Simulation summary

DFT-HSE06 run on beta-quartz silicon(IV) oxide finished: calculated E_g = 7.50 eV [measured: SiO2 (phase not stated): band gap = 9.0 eV (indirect)]
DFT-r2SCAN run on SnHfO4 [Cmmm, #65], temperature: 300 finished: c-axis lattice thermal conductivity at room temperature from the Boltzmann transport equation with r2SCAN = 46.48 W/mK
r²SCAN with the coupling to phonons run on Al4Ga2Ag3 [P-3m1, #164], spin-orbit: if heavy finished: Sommerfeld constant from r2SCAN with any spin-orbit coupling correction included = 7.86 mJ/(mol K²)
DFT-r2SCAN run on In5Ni3Zn2Li5O15 [C2, #5] finished: formation enthalpy = -1.72 eV/atom
Boltzmann equation in r²SCAN+U, with O's mass set to 63.5 run on copper monoxide [P42/mmc, #131], temperature: 300, mass of: O, mass: 63.5 (remark: without scattering by spins) finished: orientation-averaged phonon thermal conductivity at room temperature from the Boltzmann transport equation using r²SCAN+U and a modified mass for one element = 34.82 W/mK, phonon thermal conductivity κ_ph in the best heat-conducting direction at room temperature with the mass of one atomic species altered (Boltzmann transport, r2SCAN with a Hubbard U correction) = 41.73 W/mK, smallest principal value of the lattice thermal conductivity tensor at room temperature from the Boltzmann transport equation with r²SCAN+U and a modified mass for one element = 21.01 W/mK, κ_L,max/κ_L,min at room temperature with the mass of one element modified (r²SCAN+U, BTE) = 1.99, mean lattice thermal conductivity κ_l at room temperature with all elements monoisotopic and one assigned a different mass (Boltzmann transport, r2SCAN with a Hubbard U) = 35.24 W/mK, κ_lat(300 K) along the a axis from the BTE with r2SCAN+U force constants and mass substitution on one element = 41.73 W/mK
r²SCAN+U run on (112)-oriented double perovskite In2MnNiO6 surface finished: surface energy γ = 1.33 J m⁻²
the Boltzmann equation for a metal (r²SCAN, scaled by Ziman's formula, with PBEsol's spin-orbit correction) run on ScTaCN [P4/nmm], spin-orbit: if heavy finished: Ziman resistivity ρ_e-ph at T = 77 K (r²SCAN plus SOC correction, if any) = 3.90 uOhm cm
r²SCANh run on CdSb2 [I4122, #98] finished: calculated min. direct gap = 0.91 eV, density = 6.17 g/cc, decomposition energy (negative if stable) = 14 meV per atom